Computed values

[RPBE//r2SCAN+rVV10] hydroxylated α-cristobalite SiO₂(101) (single silanols, 4.9 OH/nm²), reaction Y-O-H* + AlMe3 → Y-O-AlMe2* + CH4 (next cycle's ligand exchange; following O-H* + YCp3 → O-Y(C5H5)2* + CpH and then O-Y(C5H5)2* + H2O → O-Y(C5H5)(OH)* + CpH and then O-Y(C5H5)(OH)* + H2O → O-Y(OH)2* + CpH; the grafted Y is bonded to three O and one OH of the surface), 1.63 nm² supercell (remark: r2SCAN+rVV10 missed its lab check on barriers; a surface group had already gained or lost an atom, unlike in the equation; the starting fragment isn't quite the equation's): E_act (adsorbed reactants → TS) = 0.97 eV, ΔE_TS (vs. separated reactants) = -0.06 eV, transition-state energy relative to the adsorbed products = 1.82 eV
[HSE06-D3(BJ)//r2SCAN+rVV10 with a ωB97M-V cluster correction] otherwise Cl-passivated Ge(001)-2×1 surface, reaction SiHCl3(g) → SiCl3* + H* (dissociative adsorption) at the two atoms of one dimer (bare Ge and bare Ge), 2.56 nm² surface cell (remark: r2SCAN+rVV10 missed its lab check on barriers): barrier height referenced to the adsorbed state = 1.34 eV, energy of the transition state above the separated reactants = 0.53 eV, backward reaction barrier = 2.22 eV, overall barrier height, largest energy difference between any state and a later, higher one = 1.34 eV
[r2SCAN+rVV10] hydroxylated α-Al₂O₃(0001) with 15.3 bridging OH/nm², reaction O-H* + O-TaCl4* → (O)2TaCl3* + HCl (later ligand exchange; following O-H* + TaCl5 → O-TaCl4* + HCl; the grafted Ta is bonded to one O and two OH of the surface), 1.37 nm² surface cell (remark: this method missed its lab check on barriers; a higher saddle may lie on the way): activation energy = 0.62 eV, barrier for the back reaction of the adsorbed products = 0.26 eV, energetic span δE, max(E_j − E_i) with state j after state i, desorption included = 0.78 eV
[RPBE//r2SCAN+rVV10] Si(111):Cl, reaction GeH2(g) + Cl* → GeH2Cl* (insertion in a surface bond) at a surface Si atom, 1.15 nm² supercell (remark: not checked against measurements; the saddle covers only part of the step; the saddle may be that of another motion): E_act (adsorbed reactants → TS) = 0.65 eV, ΔE_TS (vs. separated reactants) = 0.71 eV, ΔE‡_rev = 1.79 eV, largest energy rise from any state to any later state along the reaction coordinate = 0.72 eV
[rev-vdW-DF2//r2SCAN+rVV10] OH/NH-terminated β-Si₃N₄(0001) (6.0 OH/nm², 6.0 NH/nm²), etch step (*N)2(*NH)SiF + HF(g) → (*N)2SiF2···*NH2 (HF adding across the Si-N back bond (to *NH)), 1.50 nm² surface cell (remark: r2SCAN+rVV10 missed its lab check on barriers; the surface is metastable, as it has a lower form): E_act (adsorbed reactants → TS) = 1.27 eV
[rev-vdW-DF2//r2SCAN+rVV10] β-ZrF₄(100) with one added ZrF₄ unit, ligand transfer F* + BCl3 → Cl* + BFCl2, which hands Cl to the added Zr atom (originally bonded to 6 F), 1.54 nm² surface cell (remark: r2SCAN+rVV10 missed its lab check on barriers): E(TS) − E(adsorbed state) = 0.06 eV, ΔE_TS (relative to the separated reactants) = -0.18 eV, reverse barrier (from the adsorbed state) = 0.27 eV
[rev-vdW-DF2//r2SCAN+rVV10] (112̄0) surface of 4H-SiC with H adsorbed on the remaining sites, reaction CH3* + H* → CH2* + H2(g) (elimination from an adsorbed fragment; the group's H leaves with the other site's H) at two bonded surface atoms (Si-CH3 and C-H), 1.07 nm² supercell (remark: not checked against measurements): activation energy = 4.36 eV
[HSE06-D3(BJ)//r2SCAN+rVV10] (2×1)-reconstructed Si₀.₅Ge₀.₅(100) surface with each dimer atom terminated by one hydrogen atom, etch step (*Ge)(*Si)Ge(OH)2 + H2O(g) + H2O(g) → (*Si)Ge(OH)3 + *GeH + H2O(g) (H2O breaking the Ge-Ge back bond, with a second H2O as the proton's relay; once the site has reacted with 1 H2O), at the Ge that loses its 2.44 Å bond, starting from O at 1.79 and 1.80 Å, Si at 2.40 Å and Ge at 2.44 Å, 1.22 nm² surface cell (remark: r2SCAN+rVV10 missed its lab check on barriers; one random arrangement of the alloy): E_act (adsorbed reactants → TS) = 2.36 eV, ΔE_TS vs. isolated reactants = 1.34 eV, transition-state energy relative to the adsorbed products = 1.40 eV
[RPBE//r2SCAN+rVV10] hydroxylated monoclinic HfO₂(001) surface bearing 7.6 bridging OH per nm², reaction O-H* + O-SiH3* → (O)2SiH2* + H2 (later ligand exchange; following O-H* + SiH3(NiPr2) → O-SiH3* + HNiPr2; the grafted Si is bonded to one O of the surface), 1.06 nm² supercell (remark: r2SCAN+rVV10 missed its lab check on barriers; may be largely strain): activation energy = 0.88 eV, transition-state energy relative to the adsorbed products = 0.71 eV
[RPBE//r2SCAN+rVV10] 5-coordinated surface site of ScF₃ (100), ligand transfer F* + SiCl4 → Cl* + SiFCl3, which hands Cl to a top Sc atom (originally bonded to 5 F), 1.62 nm² surface cell (remark: r2SCAN+rVV10 missed its lab check on barriers): E(TS) − E(adsorbed state) = 0.73 eV, ΔE_TS (relative to the separated reactants) = 0.96 eV, E_TS − E_products(ads) = 0.54 eV
[ωB97M-V//r2SCAN+rVV10] adsorbate-free GaP(110), etch step (*Cl)(*PCl)GaCl2 → the surface without it + GaCl3(g) (GaCl3 leaving; once the site has reacted with 3 Cl2), 1.25 nm² surface cell (remark: not checked against measurements; no saddle was found): activation energy = 1.26 eV, highest overall barrier between any state and a later state, with the desorption step counted = 1.26 eV